Ir (Fm-3m, No. 225), isolated 0.77 nm thick (100) slab, 4 atomic planes, ordered array of 6.7 O adatoms per nm² on the upper surface, at 300 K, current flow in the [001] direction; RPBE on rescaled r2SCAN geometries (remark: not checked against measurements); conductance per unit width in the ballistic limit (Fermi energy shifted by -0.2 eV) 15.3 G₀/nm; conductance per unit width in the ballistic limit (Fermi energy shifted by -0.1 eV) 15.0 G₀/nm; conductance per unit width in the ballistic limit (Fermi energy shifted by +0.1 eV) 13.8 G₀/nm; conductance per unit width in the ballistic limit (Fermi energy shifted by +0.2 eV) 13.6 G₀/nm